SOGGA11 gives Rb2InBr5 [P4/mmm] an average ε∞ of 2.438 and a mean long-wavelength refractive index of 1.562.
r2SCAN+D4 predicts that Mg4SeTe3 [I-42m] (-0.8% biaxial strain in the (001) plane) has an average ε∞ of 4.830, a mean long-wavelength refractive index of 2.198 and a birefringence n∥ − n⊥ relative to the optic axis of 0.008.
PBEsol gives CdK2Rb2P2 [R-3m] (remark: doubtful) an average ε∞ of 5.077, a mean phonon thermal conductivity κph at a temperature of 300 K of 0.773 W/(m K), a phonon thermal conductivity perpendicular to the c-axis at 300 K of 0.784 W/(m K), a κL,c(300 K) of 0.752 W/(m K), an average lattice thermal conductivity of the isotopically pure crystal at 300 K of 0.776 W/(m K) and a mean long-wavelength refractive index of 2.253.
N12 gives AlNaI4 [I-4] an average ε∞ of 2.505, a mean long-wavelength refractive index of 1.583 and a birefringence n∥ − n⊥ relative to the optic axis of 0.009.
AM05 gives SnNa2F6 [P-31m] an average ε∞ of 1.983, a mean long-wavelength refractive index of 1.408 and a birefringence n∥ − n⊥ relative to the optic axis of 0.003.
PBEsol predicts that Cs2SrCaAs2 [P-4m2] (remark: doubtful) has an average ε∞ of 6.337 and a mean long-wavelength refractive index of 2.517.
N12 gives LiKO [Cmce] (+1.5% shear strain between [100] and [010]) an average ε∞ of 2.964 and a mean long-wavelength refractive index of 1.722.
PBEsol gives GaAl4N3O3 [Pmm2] an average ε∞ of 3.784 and a mean long-wavelength refractive index of 1.945.
PBEsol gives Ca4SeS5 [Cm] (on the lattice of Ba4SeS5) (remark: doubtful: a control may not isolate what it is meant to, or may not be quite as described) an average ε∞ of 6.657.
PBEsol gives AlHBr [Immm] (remark: doubtful) an average ε∞ of 8.505 and a mean long-wavelength refractive index of 2.916.
r2SCAN predicts that Cs2SnCl2Br2 [I4/mmm] has an average ε∞ of 3.649 and a mean long-wavelength refractive index of 1.910.
PBEsol predicts that W2Hg3ZnO8 [P1] has an average ε∞ of 6.106 and a mean long-wavelength refractive index of 2.471.